First-principles data

Q: What does optPBE-vdW give for ScRh2Ga4 [R-3m]?
A: The volume is 17 Å³/atom.